Calculated properties

Q: What does rev-vdW-DF2//r2SCAN+rVV10 give for GaN(0001) with every outermost Ga singly capped (NH₂:NH₃ = 3:1), after adsorptive uptake of 5.7 HF nm⁻² (surface area of 1.05 nm² per cell) (remark: the polar slab has an unscreened field)?
A: The shift of the vacuum level from the unmodified surface (against the potential deep in the slab) is 0.32 eV.

Task: estimate the r2SCAN+rVV10 result for initially bare GaAs(110), after adsorbing 3.0 Br per nm² (1.35 nm² cell) (remark: a rebuilt layer, which a real surface needn't reach; this method missed its lab check on level shifts).
Answer: shift of the vacuum level from the unmodified surface (against the potential deep in the slab) 0.76 eV

Task: estimate the rev-vdW-DF2//r2SCAN+rVV10 result for the (11̄02) surface of α-Al₂O₃ with 0.8 HBr per nm² adsorbed on the clean surface (surface area of 1.22 nm² per cell).
Answer: shift of the vacuum level from the unmodified surface (against the potential deep in the slab) 0.50 eV

Q: What does r2SCAN+rVV10 give for α-cristobalite SiO₂(101), reconstructed and bearing NH₂, with 4.9 HF nm⁻² adsorbed (surface area of 1.63 nm² per cell) (remark: the surface is metastable, as it has a lower form)?
A: The shift of the vacuum level from the unmodified surface (against the potential deep in the slab) is -0.04 eV.

Q: What does HSE06//r2SCAN+rVV10 give for diamond(111), with one H on each top C atom, after adsorbing 1.1 O per nm² (surface area of 0.88 nm² per cell) (remark: r2SCAN+rVV10 missed its lab check on level shifts)?
A: The shift of the vacuum level from the unmodified surface (against the potential deep in the slab) is 0.15 eV.

Task: estimate the HSE06//r2SCAN+rVV10 result for O-substituted restructured clean β-Si₃N₄(0001) (2 N → 3 O, 5.3 per nm²) (surface area of 1.50 nm² per cell) (remark: a rebuilt layer, which a real surface needn't reach; the slab may be too thin).
Answer: shift of the vacuum level from the unmodified surface (against the potential deep in the slab) 0.36 eV

Q: What does rev-vdW-DF2//r2SCAN+rVV10 give for initially bare tetragonal SrTiO3(001), SrO-ended, after replacing 9.9 O per nm² by S (1.21 nm² cell) (remark: the slab may be too thin; this coverage is unstable against its neighbours, or a lower structure was missed)?
A: The shift of the vacuum level from the unmodified surface (against the potential deep in the slab) is 3.04 eV.

Task: estimate the RPBE//r2SCAN+rVV10 result for Cl-adsorbed Ge(100) (θ = 9.4 Cl/nm², clean starting surface: p(2×2), buckled dimers) (surface area of 1.28 nm² per cell) (remark: a rebuilt layer, which a real surface needn't reach; r2SCAN+rVV10 missed its lab check on level shifts).
Answer: shift of the vacuum level from the unmodified surface (against the potential deep in the slab) 1.49 eV

Q: What does rev-vdW-DF2//r2SCAN+rVV10 give for a hydroxylated bixbyite Y₂O₃(111) slab with 3.1 OH_br per nm² plus 3.1 adsorbed HCl per nm² (surface area of 1.94 nm² per cell) (remark: a rebuilt layer, which a real surface needn't reach)?
A: The shift of the vacuum level from the unmodified surface (against the potential deep in the slab) is 0.85 eV.

Q: What does RPBE//r2SCAN+rVV10 give for initially bare Si(111), with adatoms and rest atoms (2×2), after adsorbing 3.9 I per nm² (1.53 nm² cell) (remark: a rebuilt layer, which a real surface needn't reach; r2SCAN+rVV10 missed its lab check on level shifts)?
A: The shift of the vacuum level from the unmodified surface (against the potential deep in the slab) is 0.25 eV.

Task: estimate the r2SCAN+rVV10 result for the 4H-SiC(0001̄) slab whose top C atoms each carry one H, after adsorbing 3.1 HF per nm² (surface area of 0.98 nm² per cell) (remark: a rebuilt layer, which a real surface needn't reach; on the hexagonally stacked one of this polytype's two terraces; this method missed its lab check on level shifts).
Answer: shift of the vacuum level from the unmodified surface (against the potential deep in the slab) 0.85 eV

Q: What does r2SCAN+rVV10 give for bare hexagonal La₂O₃(0001) after exchange of 1.7 O/nm², each for 2 Cl (surface area of 1.20 nm² per cell)?
A: The shift of the vacuum level from the unmodified surface (against the potential deep in the slab) is 1.24 eV.

Q: What does HSE06//r2SCAN+rVV10 give for fluorinated anatase TiO₂(001) (4.7 nm⁻² terminal F) after O→F exchange of 1.6 O nm⁻², 2 F per O (surface area of 1.28 nm² per cell) (remark: a rebuilt layer, which a real surface needn't reach)?
A: The shift of the vacuum level from the unmodified surface (against the potential deep in the slab) is 0.05 eV.